DFT results

* BaNiGe3 (space group Cmcm, orthorhombic): r2SCAN imaginary part of the interband dielectric function at 3 eV 14, imaginary part of the interband dielectric function at 5 eV 8.1
* Pd4TlSb2As (space group Imm2, orthorhombic): r2SCAN imaginary part of the interband dielectric function at 0.5 eV 109, imaginary part of the interband dielectric function at 0.75 eV 65, imaginary part of the interband dielectric function at 1 eV 43, imaginary part of the interband dielectric function at 1.25 eV 31, imaginary part of the interband dielectric function at 1.5 eV 27, imaginary part of the interband dielectric function at 2 eV 16
* Y3Mg3AgGa2 (space group P-62m, hexagonal): r2SCAN imaginary part of the interband dielectric function at 3 eV 9.1, imaginary part of the interband dielectric function at 5 eV 6.7
* Zr4IrAu (space group P4/mmm): r2SCAN imaginary part of the interband dielectric function at 0.5 eV 68, imaginary part of the interband dielectric function at 0.75 eV 54, imaginary part of the interband dielectric function at 1 eV 45, imaginary part of the interband dielectric function at 1.25 eV 34, imaginary part of the interband dielectric function at 1.5 eV 33, imaginary part of the interband dielectric function at 2 eV 26
* Sc2TiAuO (space group P4/mmm, tetragonal): r2SCAN imaginary part of the interband dielectric function at 0.5 eV 37, imaginary part of the interband dielectric function at 0.75 eV 32, imaginary part of the interband dielectric function at 1 eV 25, imaginary part of the interband dielectric function at 1.25 eV 21, imaginary part of the interband dielectric function at 1.5 eV 20, imaginary part of the interband dielectric function at 2 eV 21
* Ti3TaC2As2 (space group P3m1, trigonal): r2SCAN imaginary part of the interband dielectric function at 0.5 eV 54, imaginary part of the interband dielectric function at 0.75 eV 36, imaginary part of the interband dielectric function at 1 eV 29, imaginary part of the interband dielectric function at 1.25 eV 26, imaginary part of the interband dielectric function at 1.5 eV 24, imaginary part of the interband dielectric function at 2 eV 17
* NiRh3 (space group I4/mmm, tetragonal): r2SCAN imaginary part of the interband dielectric function at 3 eV 16, imaginary part of the interband dielectric function at 5 eV 4.6
* Ca4Au3In (space group Pmm2, orthorhombic): r2SCAN imaginary part of the interband dielectric function at 0.5 eV 75, imaginary part of the interband dielectric function at 0.75 eV 49, imaginary part of the interband dielectric function at 1 eV 27, imaginary part of the interband dielectric function at 1.25 eV 20, imaginary part of the interband dielectric function at 1.5 eV 14, imaginary part of the interband dielectric function at 2 eV 6.8
* Hf4Pd7Ga6 (space group Im-3m, cubic): r2SCAN imaginary part of the interband dielectric function at 3 eV 16, imaginary part of the interband dielectric function at 5 eV 11
* Ba2YSe3 (space group P-3m1): r²SCAN+rVV10 imaginary part of the interband dielectric function at 0.5 eV 21, imaginary part of the interband dielectric function at 0.75 eV 12, imaginary part of the interband dielectric function at 1 eV 3.5, imaginary part of the interband dielectric function at 1.25 eV 1.8, imaginary part of the interband dielectric function at 1.5 eV 1.1, imaginary part of the interband dielectric function at 2 eV 0.43
* Ni5Ge (space group Cmmm, orthorhombic): r2SCAN imaginary part of the interband dielectric function at 3 eV 9.7, imaginary part of the interband dielectric function at 5 eV 7.4
* Sr2Ga2Al (space group C2/m, monoclinic): r2SCAN imaginary part of the interband dielectric function at 3 eV 13, imaginary part of the interband dielectric function at 5 eV 4.4